First-principles data

Task: estimate the DFT (r2SCAN) result for a near-interface Si dangling bond backed by three C, SiO2 on 4H-SiC(1-100) (0.2 Å into the 4H-SiC from interface 1, total charge 0, reaction: Si• + HF → Si-F + H) (remark: one path at one site in one model; the released atom ends up bonded, not free; the products have a lower arrangement; not checked against measurements).
Answer: reaction energy 0.00 eV